First-principles data

fcc Rh(511) slab with a clean, flat surface, primitive surface cell by r2SCAN + Boltzmann transport (remark: this method missed its lab check) => drift-momentum loss fraction 1 − p on electron scattering (specular = 0) 0.766, resistivity size-effect coefficient per surface, Δρ × t, thick-film limit, average over current directions 4.99 μΩ cm nm, thickness-normalized surface resistivity contribution, Δρ·t per surface, thick film, [01-1] current direction 3.94 μΩ cm nm, thickness-normalized surface resistivity contribution, Δρ·t per surface, thick film, [2-5-5] current direction 6.04 μΩ cm nm, non-specularity 1 − p of electron scattering, unrelaxed geometry (0 if specular) 0.738, resistivity size-effect coefficient per surface, Δρ × t, thick-film limit, diffuse limit (p = 0) 6.52 μΩ cm nm
RhAl(110) (CsCl structure type) with a single Si atom adsorbed per surface supercell, 100 Å² surface cell by PBEsol + Boltzmann transport (remark: the same calculation in r2SCAN missed its lab check on pure metals; a wider cell would probably scatter more) => drift-momentum loss fraction 1 − p on electron scattering (specular = 0) 0.227, resistivity size-effect coefficient per surface, Δρ × t, thick-film limit, average over current directions 6.29 μΩ cm nm, thickness-normalized surface resistivity contribution, Δρ·t per surface, thick film, [001] current direction 6.11 μΩ cm nm, thickness-normalized surface resistivity contribution, Δρ·t per surface, thick film, [1-10] current direction 6.41 μΩ cm nm, defect cross-section for diffuse scattering 12.5 Å², Δ(ρt) relative to the clean surface, per defect per nm² 3.47 μΩ cm nm
CoSi2(111) (CaF2 structure type, Si termination) + 1 adsorbed F atom per surface unit of the calculation, cut with its top layer 0.77 Å above the next (Co) layer, 147 Å² surface cell by PBEsol + Boltzmann transport (remark: the same calculation in r2SCAN missed its lab check on pure metals) => drift-momentum loss fraction 1 − p on electron scattering (specular = 0) 0.436, thickness-normalised excess resistivity Δρ·d for one surface of a thick film 8.10 μΩ cm nm, defect cross-section for diffuse scattering 14.9 Å², Δ(ρt) relative to the clean surface, per defect per nm² 2.76 μΩ cm nm
O-covered fcc Ir(110), 8.0 O atoms nm⁻², random deposition followed by annealing, mean of 2 samples, 125 Å² surface cell by PBEsol + Boltzmann transport (remark: the same calculation in r2SCAN missed its lab check) => drift-momentum loss fraction 1 − p on electron scattering (specular = 0) 0.568, resistivity size-effect coefficient per surface, Δρ × t, thick-film limit, average over current directions 3.95 μΩ cm nm, thickness-normalized surface resistivity contribution, Δρ·t per surface, thick film, [1-10] current direction 3.00 μΩ cm nm, thickness-normalized surface resistivity contribution, Δρ·t per surface, thick film, [001] current direction 4.90 μΩ cm nm
D022 Al3Hf(112) with 7.8 O atoms per nm², deposited at random and annealed, mean of 2 samples, 116 Å² surface cell by LAK + Boltzmann transport (remark: the same calculation in r2SCAN missed its lab check on pure metals) => drift-momentum loss fraction 1 − p on electron scattering (specular = 0) 0.931, resistivity size-effect coefficient per surface, Δρ × t, thick-film limit, average over current directions 24.63 μΩ cm nm, thickness-normalized surface resistivity contribution, Δρ·t per surface, thick film, [11-1] current direction 29.30 μΩ cm nm, thickness-normalized surface resistivity contribution, Δρ·t per surface, thick film, [1-10] current direction 19.95 μΩ cm nm
hcp Ru(10-11) roughened by a half-monolayer strip of its own atoms between two straight steps, cut with its top layer 0.34 Å above the next, steps about 14.6 Å apart, 79 Å² surface cell by LAK + Boltzmann transport (remark: the same calculation in r2SCAN missed its lab check) => drift-momentum loss fraction 1 − p on electron scattering (specular = 0) 0.649, resistivity size-effect coefficient per surface, Δρ × t, thick-film limit, average over current directions 5.83 μΩ cm nm, product of film thickness and extra resistivity from each surface of a thick film, in the [1-210] direction along the step edges 4.07 μΩ cm nm, thick-film resistivity increase times thickness per surface for current along [10-1-2], perpendicular to the steps 7.60 μΩ cm nm
L12 Al3Zr(111) with 16.4 O atoms per nm², deposited at random and annealed, mean of 2 samples, 116 Å² surface cell by PBEsol + Boltzmann transport (remark: the same calculation in r2SCAN missed its lab check on pure metals; a wider cell would probably scatter more) => drift-momentum loss fraction 1 − p on electron scattering (specular = 0) 0.637, thickness-normalised excess resistivity Δρ·d for one surface of a thick film 10.98 μΩ cm nm
melt-quenched Al2O3 thin film on bcc Mo(111), layer of 48 atoms per nm², mean of 2 samples, 155 Å² surface cell by LAK + Boltzmann transport (remark: the same calculation in r2SCAN missed its lab check; a learned potential made the layer) => drift-momentum loss fraction 1 − p on electron scattering (specular = 0) 0.922, thickness-normalised excess resistivity Δρ·d for one surface of a thick film 10.96 μΩ cm nm
Ir-terminated CsCl-type IrAl(111) with a flat, clean surface, primitive surface cell by r2SCAN + Boltzmann transport (remark: this method missed its lab check on pure metals) => drift-momentum loss fraction 1 − p on electron scattering (specular = 0) 0.691, thickness-normalised excess resistivity Δρ·d for one surface of a thick film 30.03 μΩ cm nm, non-specularity 1 − p of electron scattering, unrelaxed geometry (0 if specular) 0.690, resistivity size-effect coefficient per surface, Δρ × t, thick-film limit, diffuse limit (p = 0) 43.47 μΩ cm nm
ScAl(110) (CsCl type) + 0.5 ML self-adatoms (random lattice sites), mean of 2 samples, 128 Å² surface cell by PBEsol + Boltzmann transport (remark: the same calculation in r2SCAN missed its lab check on pure metals; the bare face reconstructs in this cell) => drift-momentum loss fraction 1 − p on electron scattering (specular = 0) 0.566, resistivity size-effect coefficient per surface, Δρ × t, thick-film limit, average over current directions 21.50 μΩ cm nm, thickness-normalized surface resistivity contribution, Δρ·t per surface, thick film, [001] current direction 23.20 μΩ cm nm, thickness-normalized surface resistivity contribution, Δρ·t per surface, thick film, [1-10] current direction 19.91 μΩ cm nm
Si-terminated C54 TiSi2(011) with a flat, clean surface, cut with its top layer 1.04 Å above the next (Si) layer, primitive surface cell, with a the shortest axis and c the longest by r2SCAN + Boltzmann transport (remark: this method missed its lab check on pure metals) => drift-momentum loss fraction 1 − p on electron scattering (specular = 0) 0.335, resistivity size-effect coefficient per surface, Δρ × t, thick-film limit, average over current directions 8.10 μΩ cm nm, thickness-normalized surface resistivity contribution, Δρ·t per surface, thick film, [100] current direction 4.23 μΩ cm nm, thickness-normalized surface resistivity contribution, Δρ·t per surface, thick film, [01-1] current direction 11.94 μΩ cm nm, non-specularity 1 − p of electron scattering, unrelaxed geometry (0 if specular) 0.296, resistivity size-effect coefficient per surface, Δρ × t, thick-film limit, diffuse limit (p = 0) 24.20 μΩ cm nm
Al-terminated CsCl-type NiAl(100) with 3.8 O atoms per nm², deposited at random and annealed, mean of 2 samples, 131 Å² surface cell by r2SCAN + Boltzmann transport (remark: this method missed its lab check on pure metals) => drift-momentum loss fraction 1 − p on electron scattering (specular = 0) 0.780, thickness-normalised excess resistivity Δρ·d for one surface of a thick film 8.87 μΩ cm nm